With PBEsol on HSE06 geometries, we obtain for a Cd–Fe defect pair (CdGa–FeGa) in alpha-GaN (Q = -1, S = 5/2, point group ~Cs) a net spin on all the Cd atoms of 0.02 electrons, a net spin on all the Fe atoms of 3.80 electrons, a net spin on all the Ga atoms of 0.17 electrons and a net spin on all the N atoms of 1.00 electrons. Calculations on a B substitutional on O (BO) in orthorhombic ordered Mg0.5Zn0.5O in Pmc2_1, orthorhombic (chemically ordered alloy, host site 2a with 2 Mg/2 Zn coordination, d_avg = 1.98 Å) with r2SCAN with HSE06 band edges (remark: an unsure finite-size correction; such peaks were too low in GaN) yield an emission peak if radiative (electron capture at charge +5) of 1.49 eV. Calculations on the reaction Al(CH2CHCH2)(N(CH3)2)* → Al(N(CH3)2)* + CH2CHCH2* on Al-terminated Ni2Al3(10-11) with rev-vdW-DF2 (remark: this method missed its lab check; the barrier may be too low, as DFT didn't follow the whole path) yield an activation barrier from the adsorbed reactant of 1.02 eV. With PBEsol on r2SCAN geometries, we obtain for Zr diffusing by the vacancy mechanism in cubic RhAl in Pm-3m, cubic (on the Al sublattice, in a pair with one Al vacancy) (remark: the same calculation in r2SCAN missed its lab check) an activation energy of diffusion at a fixed vacancy concentration of 2.24 eV. Calculations on the reaction Hf(MeCp)* → Hf* + (MeCp)* on Si-terminated HfSi(210) (axes b < c < a) with RPBE//rev-vdW-DF2 (remark: this method puts whole depositions too far uphill) yield a reaction energy (each species adsorbed separately) of 1.75 eV. Calculations on the gas-phase dissociative ionization e⁻ + TeMePh → TeMe + Ph⁺ + 2 e⁻ with CCSD(T)//ωB97X-D3(BJ) (remark: not checked against measurements) yield a thermochemical threshold energy at 0 K of 10.93 eV. With PBEsol ΔSCF on r2SCAN+rVV10 geometries, we obtain for a Cl atom (bonded to 3 Mo of the surface; one of 3 alike) of reacted NbCl5 (split into Cl2Nb (on Mo) and 3 × Cl (on Mo)) on adsorbate-free Mo (110) facet (surface coverage 0.89 nm⁻²) (remark: its lab check passed, but had no case like this; other products may be lower) a core-level Cl 2p3/2 binding energy (from the Fermi level, calibrated to one measured line) of 199.46 eV. With HSE06, we obtain for H_i near the a-Y2O3/a-SiO2 interface (on the amorphous Y2O3 side of interface 2 at 5.6 Å, 1 O + 1 Y neighbours in the +1 state and 4 Y in the -2 state) (remark: one site in one model; a metastable level; the H stays a proton, with its electrons on the stack's own atoms; its depth differs with its charge; this method missed its lab check) a transition level above valence band of amorphous Y2O3 (0/-1) of 1.79 eV, a transition level below conduction band of amorphous Y2O3 (0/-1) of 3.36 eV, a transition level above valence band of amorphous SiO2 (0/-1) of 3.46 eV and a transition level below conduction band of amorphous SiO2 (0/-1) of 4.01 eV. With LAK on r2SCAN geometries, we obtain for an H atom (neighbours Zn at 1.58 Å (which has 2 O), Zn at 2.07 Å (5 O); nearest O at 2.47 and 2.55 Å) at an O vacancy holding one H (charge -1; as H on metal; the missing O was bonded to 1 In and 3 Zn; nearest metals Zn at 1.3 Å, In at 2.0 Å, Zn at 2.1 Å, Zn at 2.3 Å and Zn at 3.1 Å) in amorphous In-Zn oxide (In:Zn = 1:3) (remark: such values missed their lab check, which had only other elements; a learned potential made the glass; it may ionize in a larger cell; metals trap two of the electrons, and in HSE06 such forms are almost never as stable as charge +1) a quadrupole coupling C_Q of ²H of 0.060 MHz and a field-gradient asymmetry η of 0.12. Calculations on the elementary step CoCl2* → CoCl* + Cl* on the Cl-precovered (9.0 per nm²) Si-terminated CoSi2(111) surface (supercell area of 1.12 nm²) with harmonic transition-state theory on r2SCAN+rVV10//rev-vdW-DF2 (remark: the same calculation in rev-vdW-DF2 missed its lab check on clean surfaces' barriers; the surface itself rearranges; the layer rearranges into a higher form than its reference, and a lower one may exist; the saddle has no imaginary mode on a rigid slab; may include a further rebuilding of the surface; the saddle is mainly another motion than the bond's breaking) yield a log10 of the backward rate constant in s⁻¹ (300 °C, per site at unit coverages) of 7.3. With PBEsol, we obtain for vanadium interstitial migration in sinoite (Si2N2O) (path: the lowest for long-range travel along one line, charge +2) (remark: not checked against measurements) a migration barrier of 0.71 eV. With r2SCAN+rVV10//rev-vdW-DF2, we obtain for Si2H6* → SiH3SiH2* + H* on Rh(111) already carrying 11.9 × 10¹⁴ F adatoms/cm² (supercell area of 1.01 nm²) (remark: the same calculation in rev-vdW-DF2 missed its lab check on clean surfaces' barriers; the saddle has no imaginary mode on a rigid slab; the slab's lower magnetic state isn't used; a reactant or product has no intact minimum) an energy of the transition state relative to the gas-phase reactant of -1.21 eV. With r2SCAN ΔSCF on r2SCAN+rVV10 geometries, we obtain for a C atom (in C9H17N2Zr; bonded to 3 H and N; 0.9 Å above the adsorbate-free surface's top heavy atom) of the adsorbed product of the step O-H* + ZrCp(NMe2)3 → O-Zr(C5H5)(NMe2)2* + HNMe2 on hydroxylated bixbyite In2O3(111), with 3.4 bridging OH per nm² (coverage 0.56 per nm²) (remark: not checked against measurements; the product may have lower forms) a core-level C 1s binding-energy shift (relative to C bonded to 3 H and N in gaseous ZrCp(NMe2)3) of -0.46 eV, an initial-state part of the C 1s shift (relative to C bonded to 3 H and N in gaseous ZrCp(NMe2)3) of 0.83 eV and a final-state (screening) part of the C 1s shift (relative to C bonded to 3 H and N in gaseous ZrCp(NMe2)3) of -1.29 eV. Calculations on a Ga–In defect pair (GaGe–InGe) in diamond-cubic Ge (net spin moment: 0 μB for charge 0, 1 μB for charge -1) with HSE06 (remark: the pair isn't bound at some charges; such values missed their lab check) yield an effective phonon energy (charge 0, along the 0/-1 configuration coordinate) of 13 meV, a relaxation energy (charge -1, from the geometry of charge 0) of 0.16 eV, a Huang Rhys factor (charge -1, from the geometry of charge 0) of 8.5, an effective phonon energy (charge -1, along the 0/-1 configuration coordinate) of 19 meV and an emission width at 0 K (electron capture at charge 0) of 0.13 eV. Calculations on Si diffusing by the vacancy mechanism in cubic RuTi in Pm-3m, cubic (on the Ru sublattice, in a pair with one Ru vacancy) with RPBE on r2SCAN geometries (remark: not checked against measurements; a structure wasn't relaxed in its final electronic state) yield a solute-vacancy binding energy (positive if they attract) of 0.22 eV. With PW6B95-D3(BJ)//ωB97X-D3(BJ), we obtain for the gas-phase ligand exchange Ta((CH3)3CN)(N(CH3)2)3 + Al(CH3)3 → Ta((CH3)3CN)(N(CH3)2)2(CH3) + Al(N(CH3)2)(CH3)2 (remark: not checked against measurements) a reaction enthalpy at 298 K of 1.4 kJ/mol. Calculations on surface decomposition of AlH2(acac)* to AlH(acac)* + H* on Pt(111) (acac: acetylacetonate) with optB88-vdW//rev-vdW-DF2 (remark: this method puts whole depositions too far uphill; a pose with a barely broken bond is lower) yield a reaction energy (each species adsorbed separately) of -2.68 eV. Calculations on a Cl–Cl defect pair (ClO–ClO) in sapphire (Al2O3) (charge +1, spin 1/2, about C1 symmetry, nucleus: Al with 6 O at 1.93 to 2.01 Å, 2.63 Å from the atom with the most spin) with HSE06 (remark: this charge is never the stable one) yield a quadrupole coupling eQVzz/h of ²⁷Al of -3.93 MHz, a field-gradient asymmetry η of 0.10, a net spin on the atom (in its Voronoi cell) of 0.152 electrons, a net s spin on the atom (in its PAW sphere) of 0.025 electrons, a net p spin on the atom (in its PAW sphere) of 0.029 electrons and a net d spin on the atom (in its PAW sphere) of 0.017 electrons. Calculations on the etch step (*O)3SiF + HF(g) + H2O(g) → (*O)2SiF2 + *OH + H2O(g) (HF breaking the Si-O back bond, with H2O as the proton's relay) on α-cristobalite SiO2(101) with 4.9 NH2 per nm² (1.63 nm² cell) with HSE06-D3(BJ)//r2SCAN+rVV10 with a ωB97M-V cluster correction (remark: not checked against measurements; a better way to the gas may need less; the surface is metastable, as it has a lower form) yield a desorption energy of the gaseous product of 0.46 eV. With r2SCAN with a full core hole, we obtain for an O atom (neighbours Ga at 1.81 Å (which has 4 O), Ga at 1.84 Å (4 O), Ga at 2.16 Å (5 O)) in non-crystalline Ga2O3 (melt-quench model no. 7, without defects, 1 eV smearing, energy calibration from the experimental ZnO peak position) (remark: such values missed their lab check; a learned potential made the glass) an onset of the O K-edge absorption (where the cross-section reaches 0.25 Mb) of 532.21 eV, a centroid of the O K-edge absorption (over 528 to 548 eV) of 538.99 eV, a peak energy of the O K-edge absorption (1st of 3 peaks) of 533.8 eV, a peak energy of the O K-edge absorption (2nd of 3 peaks) of 539.9 eV and a peak energy of the O K-edge absorption (3rd of 3 peaks) of 545.7 eV. With ωB97M-V/SMD//B3LYP-D4 with no outer waters, we obtain for the substitution of Br⁻ for H2O in [CoBr(H2O)5]⁺ to form [CoBr2(H2O)4] in aqueous solution (remark: this method missed its lab check; the method's mean absolute error on like measurements is 9.3 log units) a log10 of the binding constant at 25 °C of 4.3 and a standard Gibbs energy of reaction at 25 °C of -24.8 kJ/mol. Calculations on the reaction Si-O + CH3OH → Si-OCH3 + H-O of one molecule with one Si-O bond in organosilicate glass (SiCOH) with CH3/Si = 1/3 (Si30C10O55H30 model) (transition state of the reaction at one 1.63 Å bond chosen for a low-energy saddle point, where the Si under attack has 4 O neighbours and the leaving O has 2 Si, its other bond lying at 126° to this one) with r2SCAN+rVV10 (remark: the glass is a bond-switching model) yield a Bader charge of the attacked Si of 3.26 e, a Bader charge of the leaving O of -1.54 e, a Bader charge of the molecule's O of -1.35 e and a Bader charge of the transferred H of 0.66 e. Calculations on the band of the Mo-O stretch of O bonded to Mo (one mode per cell) at the reacting site after the step O-H* + O-MoO2Cl* → (O)2MoO2* + HCl (earlier: MoO2Cl2 binds at O-H and loses Cl as HCl) on OH/H-terminated Si(100)-(2×1) (one of each per dimer, all OH on the same side of the dimer row) (1.2 nm² surface cell) with r2SCAN+rVV10 (remark: the product may have lower forms) yield a harmonic wavenumber of 1018 cm-1 and a harmonic wavenumber with D in place of H of 1018 cm-1. Calculations on a Cl–vacancy defect pair (ClC–VSi) in 4H-SiC (global-minimum configuration found for each charge state) with DD-r2SCAN (remark: not checked against measurements) yield a relaxation volume (charge 0) of 7.8 Å³, a slope of the formation energy with tensile biaxial strain in the (001) plane (charge 0) of -172 meV/%, a slope of the formation energy with tensile strain under uniaxial stress along [100] (charge 0, minimum over orientations) of -90 meV/% and a slope of the formation energy with tensile strain under uniaxial stress along [100] (charge 0, maximum over orientations) of -51 meV/%.